When an O atom (bonded to 1 In and 2 Ga; 3.35 Å from the defect) at an O vacancy holding one H (charge -1; as H on metal; the missing O was bonded to 1 Ga and 2 Zn; nearest metals Zn at 1.6 Å, Ga at 1.7 Å, Zn at 2.1 Å, Zn at 3.2 Å and Ga at 3.3 Å) in amorphous oxide with a metal composition of In:Ga:Zn = 1:1:2 is calculated with LAK on r2SCAN geometries (remark: such values missed their lab check; a learned potential made the glass; it may ionize in a larger cell; metals trap two of the electrons, and in HSE06 such forms are almost never as stable as charge +1), the electric quadrupole coupling constant C_Q of the O-17 nucleus is 5.37 MHz.
When an O atom (bonded to 2 In and 2 Ga at 1.83 to 2.30 Å) in amorphous oxide with a metal composition of In:Ga:Zn = 2:3:1 (defect-free, quenched sample 6) is calculated with LAK on r2SCAN geometries (remark: such values missed their lab check; a learned potential made the glass; the sign means little, as η is near 1), the electric quadrupole coupling constant C_Q of the O-17 nucleus is -3.38 MHz.
When an O atom (bonded to 2 In and 1 Zn; 3.66 Å from the defect) at an O vacancy with two H 4.1 and 4.2 Å away (charge 0; as two H on metals; the missing O was bonded to 4 In; the metals nearest to the vacant site are In at 2.3 Å, In at 2.6 Å, In at 2.6 Å, In at 2.8 Å and Zn at 3.0 Å) in amorphous In-Zn oxide (In:Zn = 1:2) is calculated with HSE06 on r2SCAN geometries (remark: such values missed their lab check; a learned potential made the glass), the electric quadrupole coupling constant C_Q of the O-17 nucleus is 3.82 MHz.
We ran r²SCAN on an O atom (neighbours Ga at 1.86 Å (which has 5 O), Zn at 1.89 Å (5 O), Zn at 1.90 Å (4 O); 3.94 Å from the defect) at an O vacancy (charge +2; the missing O was bonded to 3 In and 1 Zn; nearest metals Zn at 2.0 Å, In at 2.2 Å, In at 2.6 Å, Zn at 2.8 Å and In at 3.2 Å) in amorphous In-Ga-Zn oxide (In:Ga:Zn = 2:1:2) (remark: such values missed their lab check; a learned potential made the glass) and found that its electric quadrupole coupling constant C_Q of the O-17 nucleus is 4.45 MHz and its electric field gradient asymmetry parameter is 0.33.
We ran HSE06 on r2SCAN geometries on an O atom (bonded to 4 Zn; 2.95 Å from the defect) at an O vacancy holding one H (charge +1; as H on metal; the missing O was bonded to 1 In and 3 Zn; nearest metals Zn at 1.7 Å, Zn at 2.2 Å, In at 2.2 Å, Zn at 2.5 Å and Zn at 3.2 Å) in amorphous ternary oxide containing indium and zinc in a mole ratio of 1 to 3 (remark: such values missed their lab check; a learned potential made the glass) and found that its electric quadrupole coupling constant C_Q of the O-17 nucleus is 1.34 MHz.
When an O atom (bonded to 3 Ga; 2.90 Å from the defect) at an O vacancy holding one H (charge -1; as H on metal; the missing O was bonded to 2 Ga and 1 Zn; nearest metals Zn at 1.6 Å, Ga at 1.7 Å, Ga at 1.9 Å, Ga at 3.2 Å and Ga at 3.2 Å) in amorphous oxide with a metal composition of In:Ga:Zn = 1:4:1 is calculated with r²SCAN (remark: such values missed their lab check; a learned potential made the glass; metals trap two of the electrons, and in HSE06 such forms are almost never as stable as charge +1), the electric quadrupole coupling constant C_Q of the O-17 nucleus is 4.18 MHz and the electric field gradient asymmetry parameter is 0.69.
We ran LAK on r2SCAN geometries on an O atom (bonded to 3 Ga; 3.48 Å from the defect) at an O vacancy (charge +2; the missing O was bonded to 4 Ga; nearest metals Ga at 2.0 Å, Ga at 2.1 Å, Ga at 2.5 Å, Ga at 2.7 Å and Ga at 3.1 Å) in amorphous Ga2O3 (remark: such values missed their lab check; a learned potential made the glass) and found that its electric quadrupole coupling constant C_Q of the O-17 nucleus is 6.00 MHz.
When an O atom (bonded to 2 In and 2 Zn at 1.91 to 2.34 Å) in amorphous oxide with a metal composition of In:Ga:Zn = 3:1:1 (defect-free, quenched sample 6) is calculated with r2SCAN with semicore states (remark: such values missed their lab check; a learned potential made the glass), the electric quadrupole coupling constant C_Q of the O-17 nucleus is 3.48 MHz.